[B3LYP-D4/C-PCM] oxidation of the Si–Si bond in the silicon cluster model Si(OH)3-SiH3 by HO2⁻ in aqueous solution, 1 M etchant, +6 explicit H2O, multi-step oxidation (remark: this method missed its lab check): free energy rise between the two structures that determine the ωB97M-V barrier (25 °C) = 48.0 kJ mol⁻¹